First-principles data

Within DFT (r2SCAN), a Ga atom (neighbours O at 1.80, 1.87, 1.87 and 1.90 Å; nearest metal In at 3.03 Å; 4.41 Å from the defect) at an O vacancy (charge +1; the missing O was bonded to 2 Ga and 1 Zn; nearest metals Ga at 1.1 Å, Zn at 2.1 Å, Ga at 2.8 Å, Ga at 3.0 Å and Ga at 3.2 Å) in amorphous form of InGaZnO4 (remark: a learned potential made the glass; this form is never the stable one in HSE06) is found to have a s-like net spin within the atom's PAW radius of 0.003 electrons, a p-projected spin density integrated over the atomic PAW sphere of 0.003 electrons and a d-orbital spin population in the atom's PAW sphere of 0.001 electrons.

ruthenium metal (Ru) in P63/mmc ([10-10] compression with full transverse and shear relaxation) was studied in DFT (PBEsol), where its compressive Cauchy stress at a compressive strain of 0.8% equals 4.34 GPa, its compressive Cauchy stress at a compressive strain of 2% equals 11.3 GPa, its compressive Cauchy stress at a compressive strain of 4% equals 23.9 GPa, its compressive Cauchy stress at a compressive strain of 6% equals 37.5 GPa, its compressive Cauchy stress at a compressive strain of 8% equals 51.4 GPa and its compressive Cauchy stress at a compressive strain of 10% equals 63.4 GPa.